DFT results

## interstitial hydrogen in low-density amorphous InGaZnO4 (5.24 g/cm³), Fermi level at the conduction band minimum, against ½H2
HSE06 (relaxed in HSE06) results
remark: a learned potential made the glass; not checked against measurements
standard deviation of the defect formation energy across sites (q = +1): 0.24 eV
standard deviation of E_form across sites for q = -1 (only the hydride included at q = -1): 0.29 eV